Simulation summary

Calculations on tetragonal La2Ir3CuAl4 (P-4m2, No. 115) with HSE06 yield a calculated electronic band gap of 0.0 eV.

Calculations on tetragonal FrMnP (P4/nmm, No. 129) with HSE06 yield a magnetic moment of 0.0 μ_B/atom.